{"formula": "ordered In₀.₆Ga₀.₄P₀.₄As₀.₆", "sg": "R3m", "xc": "PET-OMat-S (machine-learned potential)", "polycrystalline shear modulus in the Voigt-Reuss-Hill approximation [GPa]": 29.65, "Young's modulus (Voigt–Reuss–Hill average) [GPa]": 75.34, "elastic stiffness coefficient c11 [GPa]": 97.37, "elastic stiffness coefficient c12 [GPa]": 34.84, "elastic stiffness coefficient c13 [GPa]": 29.26, "elastic stiffness coefficient c33 [GPa]": 111.7}
{"formula": "Ba₄SrAl₉", "sg": "R3m", "xc": "PET-MAD-S 1.6 (machine-learned potential)", "polycrystalline shear modulus in the Voigt-Reuss-Hill approximation [GPa]": 29.78, "Young's modulus (Voigt–Reuss–Hill average) [GPa]": 71.39, "highest Γ-point phonon frequency of the simulation cell [1/cm]": 310.4, "ΔE_mix vs. R-3m Sr₅Al₉ and R-3m Ba₅Al₉ [meV/atom]": -4.716}
{"formula": "Al4B2P5N", "sg": "P1", "xc": "PET-MAD-S 1.6 (machine-learned potential)", "polycrystalline shear modulus in the Voigt-Reuss-Hill approximation [GPa]": 75.35, "Young's modulus (Voigt–Reuss–Hill average) [GPa]": 184.0, "highest Γ-point phonon frequency of the simulation cell [1/cm]": 721.5, "ΔE_mix vs. P31m Al₆P₅N and P31m B₆P₅N [meV/atom]": 108.0, "Voigt-Reuss-Hill Poisson ratio ν_VRH": 0.221, "empirically estimated Vickers hardness [GPa]": 11.38}
{"formula": "RuCoAl", "sg": "Cmcm", "xc": "PET-OMat-S (machine-learned potential)", "polycrystalline shear modulus in the Voigt-Reuss-Hill approximation [GPa]": 60.38, "Young's modulus (Voigt–Reuss–Hill average) [GPa]": 163.1}
{"formula": "NiPtAl₁₄", "sg": "Cmmm", "xc": "PET-OMat-S (machine-learned potential)", "polycrystalline shear modulus in the Voigt-Reuss-Hill approximation [GPa]": 31.52, "Young's modulus (Voigt–Reuss–Hill average) [GPa]": 85.24, "highest Γ-point phonon frequency of the simulation cell [1/cm]": 372.7, "ΔE_mix vs. C2/m NiAl₇ and C2/m PtAl₇ [meV/atom]": 1.244}
{"formula": "In₃P₂Sb", "sg": "P3m1", "xc": "GGA-PBEsol", "remark": "doubtful", "polycrystalline shear modulus in the Voigt-Reuss-Hill approximation [GPa]": 22.11, "Young's modulus (Voigt–Reuss–Hill average) [GPa]": 58.57, "elastic stiffness coefficient c11 [GPa]": 85.87, "elastic stiffness coefficient c12 [GPa]": 46.08, "elastic stiffness coefficient c13 [GPa]": 32.39, "elastic stiffness coefficient c33 [GPa]": 107.0}
{"formula": "MgGeP₂", "sg": "I-42d", "xc": "r²SCAN", "polycrystalline shear modulus in the Voigt-Reuss-Hill approximation [GPa]": 35.73, "Young's modulus (Voigt–Reuss–Hill average) [GPa]": 92.07, "elastic stiffness coefficient c11 [GPa]": 113.8, "elastic stiffness coefficient c12 [GPa]": 51.44, "elastic stiffness coefficient c13 [GPa]": 59.17, "elastic stiffness coefficient c33 [GPa]": 88.35}
{"formula": "Ti₅VN₆", "sg": "C2/m", "xc": "PET-OMat-S (machine-learned potential)", "polycrystalline shear modulus in the Voigt-Reuss-Hill approximation [GPa]": 151.6, "Young's modulus (Voigt–Reuss–Hill average) [GPa]": 383.4, "Voigt-Reuss-Hill Poisson ratio ν_VRH": 0.265, "aggregate compressional wave velocity V_P [km s⁻¹]": 9.314, "transverse elastic wave velocity in the polycrystal [km s⁻¹]": 5.268, "Debye temperature from elastic wave velocities [K]": 824.1}